Formula & Space group & System & Functional & Remark & Result & experiment \\
\hline
KAu2PSe4 & I222 & - & HSE06 hybrid DFT & - & formation energy -0.43 eV/atom & - \\
HfNbSi$_2$W$_2$ & Amm2 & - & r2SCAN meta-GGA & - & density of states within about 0.2 eV of the Fermi level 0.408 states/eV per atom & - \\
C3H3IN2O3 & P21/m & - & r2SCAN+D3(BJ) & - & formation energy -0.09 eV/atom & - \\
Ge$_5$Si$_5$Sn$_4$ & R3m & (0001) in-plane biaxial strain of +2% & GGA-PBEsol & - & energy relative to the unstrained cell 8.406 meV/atom; mean in-plane stress, positive in tension 2.682 GPa & - \\
AuBaGeZn$_2$ & I4mm & - & GGA-PBEsol & - & elastic constant C33 102.2 GPa; elastic constant C44 38.46 GPa; Poisson's ratio (Hill average) 0.301; longitudinal speed of sound in a polycrystal 3.639 km/s; transverse speed of sound in a polycrystal 1.942 km/s; elastic Debye temperature 233.1 K & - \\
CoO$_4$Pt & I4$_1$md & magnetic moments reversed on every other (001) plane & r2SCAN meta-GGA & doubtful & density of states within about 0.4 eV of the Fermi level 0.594 states/eV per atom; largest spin moment on one atom 0.002 μB; energy relative to the ferromagnetic start 22.67 meV per Co atom; spin polarisation near the Fermi level -46.90 % & - \\
YTa$_7$O$_{19}$ (yttrium heptatantalate) & P$\bar{6}$c2 & - & HSE06 hybrid DFT & - & calculated smallest direct gap 4.834 eV & - \\
SiH$_3$F (silyl fluoride) & P2$_1$/c & shear strain of +0.75% between the [001] and [010] directions & HSE06+D3 & doubtful & hole mass (harmonic mean over directions) 2.404 m_e & - \\
MnCo2Al & Fm-3m & +0.8% biaxial strain in the (110) plane & r2SCAN meta-GGA & - & magnetic moment 1.03 μB/atom & unstrained MnCo2Al (Fm-3m): saturation moment per atom 1.01 μB (bulk) \\
Co$_3$O$_6$Rb & C2/m & (010) in-plane biaxial strain of -1% & GGA-PBEsol & - & lattice constant a 4.789 Å; lattice constant b 8.414 Å; lattice constant c 6.687 Å; density 4.544 g/cm³; mean distance to the nearest neighbour 1.954 Å; shortest distance from O to its first shell of neighbours 1.856 Å & - \\
Mg$_3$Rh$_4$V & R$\bar{3}$m & - & GGA-PBEsol & - & formation energy -0.46 eV/atom & - \\
NbWCu2Rh2 & Imm2 & - & HSEsol & - & calculated band gap 0.00 eV & - \\
AsGa$_5$P$_2$Sb$_2$ & Imm2 & - & r2SCAN+D3(BJ) & - & hole mass (harmonic mean over directions) 0.127 m_e & - \\
orthorhombic LiO$_5$PV & - & - & revTPSS & - & largest spin moment on one atom 0.974 μB & - \\
ordered SnS$_{0.2}$Te$_{0.8}$ & C2/m & - & PET-MAD-S 1.6 (machine-learned potential) & - & volume 30.9 Å³/atom & - \\
Fe$_2$Ni$_5$Pd & Pbam & +1% (001) biaxial strain, out-of-plane dimension fixed & GGA-PBEsol & - & density of states within about 0.4 eV of the Fermi level 0.892 states/eV per atom; spin polarisation near the Fermi level -63.48 %; largest spin moment on one atom 2.942 μB; energy relative to the unstrained cell 2.966 meV/atom; mean in-plane stress, positive in tension 4.453 GPa & - \\
Fe$_2$Ni$_9$Pb & P4/mmm & - & MACE-MPA-0 (machine-learned potential) & - & volume 12.0 Å³/atom & - \\
AlIrTaTc & P$\bar{4}$3m & - & DFT-LDA & doubtful: it includes the strain energy of another functional's geometry & energy relative to the F-43m order 21.86 meV/atom & - \\
O$_8$P$_2$RbTa & C2/m & +1.5% uniaxial deformation along [001] & SCAN & doubtful & hole mass (harmonic mean over directions) 3.519 m_e & - \\
Na$_3$TaO$_4$ (sodium orthotantalate) & I$\bar{4}$2m & - & HSE06 hybrid DFT & doubtful & hole mass (harmonic mean over directions) 6.956 m_e & - \\
B7N2P2As3 & Cm & - & r2SCAN meta-GGA & - & calculated band gap 0.90 eV & - \\
C5H7Br2N5 & Pnma & on the lattice of C5H7Cl2N5 & sX-LDA & - & calculated band gap 3.30 eV & - \\
Cd$_6$SSe$_4$Te & C222 & - & r2SCAN meta-GGA & - & lattice constant a 6.168 Å; lattice constant b 18.47 Å; lattice constant c 6.164 Å; density 5.438 g/cm³; mean distance to the nearest neighbour 2.631 Å & - \\
PbGeAs2 & P-4m2 & - & HSE06 hybrid DFT & doubtful: it includes the strain energy of another functional's geometry & formation energy 0.19 eV/atom & - \\
Hg$_4$Mg$_3$Se$_2$Te$_5$ & R3m & under 4 GPa & r2SCAN meta-GGA & - & volume 30.1 Å³/atom & - \\
Ir$_2$Mg$_2$MnPdTi$_2$ & P$\bar{4}$m2 & - & PET-OMat-S (machine-learned potential) & - & shear modulus (Hill average) 59.78 GPa; Young's modulus (Hill average) 154.1 GPa; elastic constant C11 212.0 GPa; elastic constant C12 46.67 GPa; elastic constant C13 101.6 GPa; elastic constant C33 169.9 GPa & - \\
Au$_2$MnSn & Fm$\bar{3}$m & - & GGA-PBEsol & - & magnetic moment 1.04 μB/atom & - \\
TlY$_3$ & Pm$\bar{3}$m & - & PET-OMat-S (machine-learned potential) & - & longitudinal speed of sound in a polycrystal 3.399 km/s; transverse speed of sound in a polycrystal 1.881 km/s; elastic Debye temperature 203.0 K & - \\
Cu$_3$Ti & Pm$\bar{3}$m & - & r2SCAN meta-GGA & - & density 7.562 g/cm³; mean distance to the nearest neighbour 2.646 Å; lattice constant a 3.741 Å; mean distance from the Cu site to its 12 nearest neighbours 2.646 Å & - \\
Cd$_2$SeTe$_3$Zn$_2$ & Amm2 & - & r2SCAN meta-GGA & - & volume 30.2 Å³/atom & - \\
Al$_2$O$_5$Zr & Cmcm & - & MACE-MPA-0 (machine-learned potential) & - & shear modulus (Hill average) 72.40 GPa; Young's modulus (Hill average) 187.6 GPa; Poisson's ratio (Hill average) 0.296; longitudinal speed of sound in a polycrystal 7.857 km/s; transverse speed of sound in a polycrystal 4.231 km/s; elastic Debye temperature 622.0 K & - \\
GaInSTe & Ima2 & under 4.5 GPa & r2SCAN meta-GGA & doubtful: the gap is so narrow that the bands may be crossed or inverted & calculated smallest direct gap 0.210 eV & - \\